Calculated properties

With G0W0 from r²SCAN, we obtain for Ra3Ti2SnO9 in P-3m1, No. 164 (start: r²SCAN, carriers: holes) an assured density-of-states mass of the holes by G0W0 of 1.42 mₑ, a complexity factor of the holes by G0W0 of 1.2 and an assured complexity factor of the holes by G0W0 of 1.2.